Computed values

We ran r²SCAN on the (101) orthorhombic Pd2PtBi surface (Pmma) and found that its γ_surf is 1.02 J m⁻².

When the (111) orthorhombic HfCrSi surface (Pnma) is calculated with r²SCAN, the γ_surf is 2.29 J m⁻².

We ran r2SCAN+rVV10 on the (01-15) Mg2Ni3Si Laves phase surface (spin polarization neglected) and found that its γ_surf is 2.12 J m⁻².

We ran r²SCAN on the (010) orthorhombic Na3AlAs2 surface (Ibam) and found that its γ_surf is 0.34 J m⁻².

We ran r²SCAN on the (11-21) hexagonal Zr2Fe3Ge surface (P63/mmc) and found that its γ_surf is 2.24 J m⁻².

We ran r2SCAN+rVV10 on the (010) orthorhombic Sb2TeS5 surface (Cmcm) (remark: perhaps lowered by a distortion) and found that its γ_surf is 0.14 J m⁻².

We ran r²SCAN on the (130) orthorhombic RbYZnTe3 surface (Cmcm) (remark: perhaps lowered by a distortion) and found that its γ_surf is 0.27 J m⁻².

When the (22-1) monoclinic Nb2Ir2GeSi surface (P21/c) is calculated with r²SCAN, the γ_surf is 2.16 J m⁻².